DFT results

- α-quartz SiO2 (P3_221, No. 154), Cu incorporated on the Si sublattice (Cu_Si), charge +1, spin 2, about C2 symmetry, nucleus: O with 1 Si at 1.65 Å and 1 Cu at 1.74 Å, 1.74 Å from the atom with the most spin, mean of 2 alike: HSE (remark: a lower, rearranged state exists) integrated p spin density inside the atomic PAW sphere 0.402 electrons
- m-HfO2, N incorporated on the O sublattice (N_O), charge +2, spin 1/2, on the O site with 3 Hf at a mean 2.08 Å, about C1 symmetry, nucleus: N with 1 O at 1.39 Å and 2 Hf at 2.14 to 2.24 Å, part of the defect and with the most spin: HSE integrated p spin density inside the atomic PAW sphere 0.524 electrons